Computed values

Meep, on r2SCAN with the gap of HSE06 run on BiLaCa2Te2 [P-3m1, no. 164], gap: HSE06, wavelength: 237, period: 100, width: 30, height: 150 finished: ER of the wire-grid polarizer (WGP) at 237 nm = 33.9 dB, TM transmittance of the wire-grid polarizer at 237 nm = 41 %